{"compound": "ErBiGeO5", "space_group": "#61", "method": "r²SCAN", "formation energy [eV per atom]": -2.4}
{"compound": "PSeS3", "space_group": "#14", "method": "r²SCAN+rVV10", "stiffness coefficient c46 [GPa]": -4.3}
{"compound": "YBi2InO6", "space_group": "P21/c", "method": "r²SCAN shifted to the HSE06 gap", "b-axis refractive index at 589 nm": 2.33, "n(589 nm) at 48° from c": 2.35, "refractive index for 589 nm light polarised at an angle of 14° to the a-axis": 2.38}
{"compound": "C6H4BrNO", "space_group": "#14", "method": "r²SCAN+rVV10", "formation energy [eV per atom]": -0.1}
{"compound": "Cs2RbGaSb2", "space_group": "#72", "method": "r²SCAN+rVV10", "Cs-site V_zz [×10²¹ V/m²]": -9.60, "quadrupole asymmetry parameter for cesium": 0.59, "Cs quadrupolar coupling constant C_Q (absolute value) [MHz]": 0.796, "frequency of the uppermost Cs NQR line [MHz]": 0.164, "Rb-site V_zz [×10²¹ V/m²]": -7.27, "quadrupole asymmetry parameter for rubidium": 0.49}
{"compound": "Ca5PbSe6", "space_group": "#12", "method": "r²SCAN+rVV10", "electron effective mass along [101] [m_e]": 0.40, "electron effective mass m_e* along the b direction [m_e]": 0.42, "electron effective mass along [10−1] [m_e]": 0.53}
{"compound": "Mg2NiPd", "space_group": "#123", "method": "r²SCAN", "ρλ along the worst axis [×10⁻¹⁶ Ω m²]": 12.1, "degree of spin polarization of the current [%]": 34}
{"compound": "Mn4Co2GeSi", "space_group": "#115", "method": "r²SCAN", "CIELAB lightness": 79, "a* value": 1, "yellowness (b*)": 2, "CIELAB chroma": 2}